Compound & Space group & System & Theory & Result \\
\hline
Ba$_{27}$O$_{26}$Se & Fm-3m, #225 & spin polarisation off & r2SCAN0 & density ρ 5.99 g/cc \\
ScCu & Pnma, #62 & - & r2SCAN meta-GGA & density ρ 5.11 g/cc; formation energy with respect to competing phases 26 meV/atom; atomisation energy per atom 4.21 eV per atom; Fermi-level density of states 0.76 per eV per atom \\